First-principles data

At the rev-vdW-DF2 level, C2H5* dissociation to CH3CH* + H* on the RhAl(110) surface exposing both Al and Rh (remark: not checked against measurements) shows a ΔE of reaction with adsorbates at infinite separation of 0.09 eV. According to r²SCAN+rVV10, the reaction Ru(dmbd)(CO)3 → Ru(dmbd)(CO)2* + CO (Ru(dmbd)(CO)3 = tricarbonyl(2,3-dimethylbutadiene)ruthenium) at a full inhibitor layer of trimethoxy(propyl)silane (bound by Si(nPr)(OMe)3 + H* → SiC5H13O2* + CH4O; 2.8 per nm²), less one molecule per cell, on OH-terminated amorphous SiO2 (4.1 OH nm⁻²) (in-plane cell area 1.45 nm²) (remark: not checked against measurements; a spectator ligand has slipped on or left its metal; one patch of a glass that a learned potential made; the separated products may be too high; the slab has a lower form) has a reaction energy including product desorption, relative to the separated reactants of 1.93 eV. According to r²SCAN+rVV10//rev-vdW-DF2, SiBrI* → SiBr* + I* on the Si-terminated (10-11) surface of hexagonal MoSi2 (remark: not checked against measurements; the surface itself rearranges) has a ΔE of reaction with adsorbates at infinite separation of -0.69 eV. According to optB88-vdW//rev-vdW-DF2, the reaction TiCl* → Ti* + Cl* on Si/Ti-terminated C54-TiSi2(131) (axes a < b < c) (remark: this method puts whole depositions too far uphill) has a ΔE of reaction with adsorbates at infinite separation of 0.60 eV.